DFT results

## monoclinic CdPb₃Sn₂Se₄Te₂ (C2)
r2SCAN meta-GGA results
electron effective mass: 0.23 electron masses

## trigonal RbZnBiF₆ (rubidium zinc bismuth fluoride) (P312)
GGA-PBEsol results
electron effective mass: 1.10 electron masses

## monoclinic MgV₂I₆ (magnesium vanadium iodide) (C2/m)
r²SCAN+D3(BJ) results
electron effective mass: 1.43 electron masses

## rhombohedral K₄CdAs₂ (potassium cadmium arsenide) (R3̄m)
DFT-LDA results
electron effective mass: 0.23 electron masses

## cubic barium yttrium oxide (BaY₂O₄) (Fd3̄m)
r2SCAN meta-GGA results
electron effective mass: 0.47 electron masses

## ZnP2 (I4122)
DFT-LDA results
electron effective mass: 0.26 electron masses

## rhombohedral K₂RbBiF₆ (potassium rubidium bismuth fluoride) (R3)
GGA-PBEsol results
electron effective mass: 1.30 electron masses

## orthorhombic RbH₂I (Pmmn)
r2SCAN meta-GGA results
electron effective mass: 0.47 electron masses

## monoclinic SrMg₄SO₄ (C2/m)
r2SCAN meta-GGA results
electron effective mass: 0.34 electron masses

## CdAlPSe (R3m)
r2SCAN meta-GGA results
electron effective mass: 0.15 electron masses

## rhombohedral Sc₂SiGeTe₆ (R3)
rev-vdW-DF2 results
electron effective mass: 0.77 electron masses

## tetragonal RbKCa₂P₂ (rubidium potassium calcium phosphide) (P4mm)
r2SCAN meta-GGA results
electron effective mass: 0.31 electron masses

## trigonal BaCaLi₂P₂ (barium calcium lithium phosphide) (P3̄m1)
WC results
electron effective mass: 0.46 electron masses

## trigonal InGeBiS (P3m1)
HSE06+D3(BJ) results
electron effective mass: 0.22 electron masses

## Ge2BiAsSe5 (Cm)
r2SCAN meta-GGA results
remark: doubtful: the gap is so narrow that the bands may be inverted
electron effective mass: 0.34 electron masses

## rhombohedral Ag₂HfCl₆ (silver hafnium chloride) (R3̄)
DFT-LDA results
electron effective mass: 1.12 electron masses

## Be2Zn2TeSe3 (Pm)
r²SCAN+D3(BJ)-ATM results
electron effective mass: 0.21 electron masses

## rhombohedral CdMg₃O₄ (cadmium magnesium oxide) (R3m)
GGA-PBEsol results
electron effective mass: 0.31 electron masses

## monoclinic ScSbSeTe₂ (C2/m)
r²SCAN+rVV10 results
electron effective mass: 0.55 electron masses

## monoclinic YTl₂BiS₄ (yttrium thallium bismuth sulfide) (P2/m)
GGA-PBEsol results
electron effective mass: 0.23 electron masses

## tetragonal Cd₂SnGeN₄ (I4̄)
HSE06 hybrid DFT results
electron effective mass: 0.12 electron masses

## tetragonal Mg₄AsSe₂Cl (I4/mmm)
r2SCAN meta-GGA results
electron effective mass: 0.32 electron masses

## LuInNb2O8 (Cm)
GGA-PBEsol results
electron effective mass: 1.43 electron masses

## cubic Hf₃TiRh₄As₄ (hafnium titanium rhodium arsenide) (P4̄3m)
r2SCAN meta-GGA results
electron effective mass: 0.42 electron masses